Task: estimate the transition-state theory on ωB97M-V//r2SCAN+rVV10 result for Si3H8 adsorbed on non-crystalline HfO2 with 6.7 surface OH groups per square nanometer (1.19 nm² surface unit cell, gas-phase pressure of 10 Pa) (remark: not checked against measurements; one patch of a glass that a learned potential made).
Answer: log10 of the equilibrium fractional coverage by the intact molecule at 250 °C, ignoring reactions -5.2